Calculated properties

At the PBEsol level, the point defect Mo_Ti in L12 TiPt3 (1 in 8) shows a substitution energy E_sub of 3.3 eV. At the MACE-MPA-0+D3(BJ) (machine-learned potential) level, the point defect Al_Sn (site 1 of 2) in ZrSnS3Se [P3m1] (1 in 6) shows a substitution energy E_sub of -0.8 eV. At the r2SCAN level, the point defect Mg_In (site 2 of 4) in In4AlAsSb4 [P1] (1 in 12) (remark: doubtful) shows a substitution energy E_sub of 0.1 eV. At the HSE06 level, the point defect W_Zn in chalcopyrite zinc tin diarsenide (1 in 8) (remark: doubtful: it includes the strain energy of another functional's geometry) shows a substitution energy E_sub of 3.6 eV.